DFT results

crystal	space group	functional	result
scandium indium selenide (ScIn2Se4)	R-3m	r²SCAN+rVV10	E_exf per unit area 18.9 meV/Å^2; E_exf 38 meV/atom; density of states D(EF) of the free-standing layer 0.54 per eV per atom; single-layer work function Φ 3.93 eV; vertical distance between the top and bottom atoms of a layer 10.56 Å
niobium sulfide (Nb7S12)	C2/m	r²SCAN+rVV10	E_exf per unit area 25.9 meV/Å^2; E_exf 39 meV/atom; E_exf (lower-energy stacking) 28.6 meV/Å^2; density of states D(EF) of the free-standing layer 0.49 per eV per atom; single-layer work function Φ 6.21 eV
zirconium telluride (ZrTe)	P4/nmm	r²SCAN+rVV10	E_exf per unit area 31.9 meV/Å^2; E_exf 115 meV/atom; density of states D(EF) of the free-standing layer 0.62 per eV per atom; single-layer work function Φ 3.67 eV; vertical distance between the top and bottom atoms of a layer 4.30 Å
CoMoO6Se	P2_12_12	r²SCAN+U+rVV10	E_exf per unit area 31.7 meV/Å^2; E_exf 44 meV/atom; single-layer ionisation potential 8.14 eV; monolayer electron affinity 5.02 eV
copper rhenium oxide (CuRe2O8)	P-1	r²SCAN+rVV10	E_exf per unit area 21.1 meV/Å^2; E_exf 46 meV/atom; single-layer ionisation potential 8.05 eV
Ba6Ag2Al intermetallic	Fmmm	r²SCAN+rVV10	E_exf per unit area 43.3 meV/Å^2; E_exf 246 meV/atom; density of states D(EF) of the free-standing layer 0.81 per eV per atom; single-layer work function Φ 2.75 eV; net magnetic moment of the monolayer 2.22 μB per formula unit
Nb3VSe8	R-3m	r²SCAN+rVV10	E_exf per unit area 21.8 meV/Å^2; E_exf 76 meV/atom; E_exf (lower-energy stacking) 23.9 meV/Å^2; density of states D(EF) of the free-standing layer 0.30 per eV per atom; single-layer work function Φ 5.27 eV
Gd(OH)2I	P21/m	r²SCAN+rVV10	E_exf per unit area 27.6 meV/Å^2; E_exf 56 meV/atom; exfoliation energy E_exf with the layer frozen at its bulk geometry 34.3 meV/Å^2; single-layer ionisation potential 6.08 eV
AsSbSe3	Pnma	r²SCAN+rVV10	E_exf per unit area 22.9 meV/Å^2; E_exf 85 meV/atom; single-layer ionisation potential 5.31 eV
CrPoBr	P3m1	r²SCAN+rVV10	E_exf per unit area 16.0 meV/Å^2; E_exf 68 meV/atom; work function difference ΔΦ between the two faces of the monolayer 0.28 eV
Li2SeI6	R-3	r²SCAN+rVV10	E_exf per unit area 13.9 meV/Å^2; E_exf 69 meV/atom; single-layer ionisation potential 6.62 eV; monolayer electron affinity 4.66 eV
C6H5Ag2BrO5S	P21/c	r²SCAN+rVV10	E_exf per unit area 22.4 meV/Å^2; E_exf 28 meV/atom; exfoliation energy E_exf with the layer frozen at its bulk geometry 27.3 meV/Å^2; single-layer ionisation potential 5.29 eV
AgCo2F12	P-1	r²SCAN+U+rVV10	E_exf per unit area 17.9 meV/Å^2; E_exf 26 meV/atom; single-layer ionisation potential 10.28 eV; monolayer electron affinity 9.48 eV
O3PtSe	P2_1/m	r²SCAN+rVV10	E_exf per unit area 26.6 meV/Å^2; E_exf 74 meV/atom; single-layer ionisation potential 5.07 eV
palladium zirconium telluride (PdZrTe2)	P3m1	r²SCAN+rVV10	E_exf per unit area 20.2 meV/Å^2; E_exf 80 meV/atom; work function difference ΔΦ between the two faces of the monolayer 0.43 eV
palladium chromium telluride (PdCrTe4)	P2/m	r²SCAN+rVV10	E_exf per unit area 29.9 meV/Å^2; E_exf 137 meV/atom; exfoliation energy E_exf with the layer frozen at its bulk geometry 39.3 meV/Å^2; density of states D(EF) of the free-standing layer 0.25 per eV per atom; single-layer work function Φ 5.22 eV
zirconium niobium selenide (Zr2NbSe6)	C2/m	r²SCAN+rVV10	E_exf per unit area 18.9 meV/Å^2; E_exf 74 meV/atom; E_exf (lower-energy stacking) 21.4 meV/Å^2; density of states D(EF) of the free-standing layer 0.34 per eV per atom; single-layer work function Φ 5.25 eV
NbS2Br2	P-1	r²SCAN+rVV10	E_exf per unit area 14.4 meV/Å^2; E_exf 54 meV/atom; single-layer ionisation potential 5.89 eV; monolayer electron affinity 4.02 eV
barium cadmium tin fluoride (BaCdSn2F8)	P2/m	r²SCAN+rVV10	E_exf per unit area 25.7 meV/Å^2; E_exf 69 meV/atom; exfoliation energy E_exf with the layer frozen at its bulk geometry 40.4 meV/Å^2
Br2GeY2	R-3m	r²SCAN+rVV10	E_exf per unit area 13.0 meV/Å^2; E_exf 38 meV/atom; single-layer ionisation potential 4.64 eV; monolayer electron affinity 4.25 eV
tantalum molybdenum sulfide (TaMoS4)	Cm	r²SCAN+rVV10	E_exf per unit area 24.1 meV/Å^2; E_exf 74 meV/atom; single-layer ionisation potential 6.24 eV
cobalt palladium tantalum selenide (Co2PdTa4Se12)	C2/m	r²SCAN+rVV10	E_exf per unit area 22.1 meV/Å^2; E_exf 72 meV/atom; single-layer work function Φ 5.36 eV; vertical distance between the top and bottom atoms of a layer 5.26 Å; bulk layer spacing d 6.56 Å
NbTe2	R3m	r²SCAN+rVV10	E_exf per unit area 22.5 meV/Å^2; E_exf 89 meV/atom; single-layer ionisation potential 5.19 eV
CdCl2I2In2	C2/m	r²SCAN+rVV10	E_exf per unit area 16.4 meV/Å^2; E_exf 76 meV/atom; single-layer ionisation potential 5.95 eV
Ba8Rh2Ir intermetallic	C2/m	r²SCAN+rVV10	E_exf per unit area 35.1 meV/Å^2; E_exf 205 meV/atom; density of states D(EF) of the free-standing layer 1.01 per eV per atom; single-layer work function Φ 2.54 eV; vertical distance between the top and bottom atoms of a layer 4.85 Å
HfP2S8	C2/m	r²SCAN+rVV10	E_exf per unit area 14.2 meV/Å^2; E_exf 68 meV/atom; single-layer ionisation potential 5.97 eV; monolayer electron affinity 4.78 eV
BaSrNiGa intermetallic	R3m	r²SCAN+rVV10	E_exf per unit area 37.4 meV/Å^2; E_exf 148 meV/atom; E_exf (lower-energy stacking) 37.7 meV/Å^2; density of states D(EF) of the free-standing layer 1.01 per eV per atom; work function difference ΔΦ between the two faces of the monolayer 0.05 eV
GdOAt	P4/nmm	r²SCAN+rVV10	E_exf per unit area 17.2 meV/Å^2; E_exf 46 meV/atom; single-layer ionisation potential 5.91 eV
Cl3I4Nb3Te	P3m1	r²SCAN+rVV10	E_exf per unit area 14.6 meV/Å^2; E_exf 64 meV/atom; work function difference ΔΦ between the two faces of the monolayer 0.11 eV; vertical distance between the top and bottom atoms of a layer 3.71 Å
FI2La	P6_3/mmc	r²SCAN+rVV10	E_exf per unit area 13.0 meV/Å^2; E_exf 52 meV/atom; single-layer ionisation potential 6.79 eV; monolayer electron affinity 3.70 eV
NpO2F2	R-3m	r²SCAN+rVV10	E_exf per unit area 12.0 meV/Å^2; E_exf 36 meV/atom; single-layer ionisation potential 8.06 eV
GeIr2Se5	P2/m	r²SCAN+rVV10	E_exf per unit area 19.2 meV/Å^2; E_exf 34 meV/atom; single-layer ionisation potential 6.25 eV